Simulation summary

Compound; Case; Functional; Remark; Result
amorphous HfO2 surface bearing 6.7 OH groups per nm²; "reaction C4H11O3Si* + H2O → Si(nBu)(OH)3 + OH* at a full inhibitor layer of butyltrihydroxysilane (bound by Si(nBu)(OH)3 + OH* → SiC4H11O3* + H2O; 4.2 per nm²), A = 1.19 nm² per cell"; optB88-vdW//r2SCAN+rVV10; "r2SCAN+rVV10 missed its lab check on layers' densities and losses; one patch of a glass that a learned potential made; the reference surface relaxed to a lower form"; "reaction energy from the separated reactants to the adsorbed products -0.19 eV; overall reaction energy, separated reactants to separated products 1.34 eV; ΔE_des (gaseous product) 1.54 eV"
TiN (100), bare; reaction Mn(EtCp)2 → Mn(EtCp)* + EtCp* (Mn(EtCp)2 = bis(ethylcyclopentadienyl)manganese), A = 1.16 nm² per cell; optB88-vdW//r2SCAN+rVV10; "not checked against measurements; a structure isn't fully relaxed; the gas's spin state is unsure"; reaction energy from the separated reactants to the adsorbed products -3.40 eV